{"formula": "Ag4SnSe5", "case": "(001) film, about 8 Å thick, with Zr for the outermost Sn", "xc": "SOGGA", "workfunction [eV]": 5.20}
{"formula": "Sc2SbTe", "sg": "R-3m", "case": "(11-20) surface, 4.1 Å film", "xc": "r2SCAN+SOC", "workfunction [eV]": 3.60}
{"formula": "Pb8Te", "sg": "I4/mmm", "case": "(001) surface, 7.5 Å film", "xc": "HSE", "workfunction [eV]": 3.81}
{"formula": "Ta2MoSi2", "sg": "P4/mbm, tetragonal", "case": "(1 0 0) surface plane, thickness t = 9.8 Å", "xc": "GGA-PBEsol", "workfunction [eV]": 4.53}
{"formula": "Pd5Ge", "sg": "C2/m, monoclinic", "case": "(1 1 0) surface plane, thickness t = 4.4 Å", "xc": "SOGGA", "workfunction [eV]": 5.08}
{"formula": "Ti3Ru2Cu", "sg": "P4/mmm, tetragonal", "case": "(1 0 1) surface plane, thickness t = 8.7 Å", "xc": "GGA-PBEsol", "workfunction [eV]": 3.69}
{"formula": "Hf5C4N", "sg": "I4/m", "case": "(001) surface, 4.6 Å film", "xc": "r2SCAN+SOC", "workfunction [eV]": 2.70}
{"formula": "Sc2Mo2C3", "sg": "C2/m, monoclinic", "case": "(0 0 1) surface plane, thickness t = 10.3 Å", "xc": "r²SCAN", "workfunction [eV]": 4.00}
{"formula": "MoAl", "sg": "Fd-3m, cubic", "case": "(1 1 0) surface plane, thickness t = 8.7 Å", "xc": "DFT-LDA", "workfunction [eV]": 4.97}
{"formula": "Sr3PdSn3Bi2", "sg": "P-62m, hexagonal", "case": "(10-10) surface plane, thickness t = 7.1 Å", "xc": "r²SCAN", "remark": "doubtful", "workfunction [eV]": 2.71}
{"formula": "Ti3NbFe2", "sg": "P4/mmm, tetragonal", "case": "(1 1 0) surface plane, thickness t = 10.4 Å", "xc": "MGGAC", "workfunction [eV]": 4.40}
{"formula": "Hf2Ti2VSe10", "sg": "C2/m, monoclinic", "case": "two-dimensional (2D) nanosheet, 1-layer", "xc": "HSE06+D3(BJ)", "remark": "doubtful: this k-mesh is coarse for a metal", "workfunction [eV]": 6.10}
{"formula": "HgAs2", "sg": "P-3m1, trigonal", "case": "(10-11) surface plane, thickness t = 13.9 Å", "xc": "sX-LDA", "workfunction [eV]": 4.82}
{"formula": "SrCrMn2F8", "sg": "Cmmm, orthorhombic", "case": "(1 0 0) surface plane, thickness t = 3.5 Å", "xc": "GGA-PBEsol", "remark": "not the ground state", "workfunction [eV]": 4.26}
{"formula": "VNi2Al", "sg": "P4/mmm, tetragonal", "case": "(1 1 0) surface plane, thickness t = 3.7 Å", "xc": "PBEsol+SOC", "workfunction [eV]": 4.50}
{"formula": "Mg2Au4AgAl", "sg": "R-3m, rhombohedral", "case": "(11-20) surface plane, thickness t = 4.5 Å", "xc": "HSEsol", "workfunction [eV]": 4.34}